hexagonal PbTiO3 with 4H stacking, stress-free, space group Cmc21; r2SCAN+rVV10 (remark: not checked against measurements; functionals give different forms of the 4H hexagonal cell; the 4H hexagonal cell's phonons weren't tested); mean bond length of Pb 2.558 Å; effective coordination number of Pb 6.1; mean bond length of Ti 1.905 Å; effective coordination number of Ti 4.8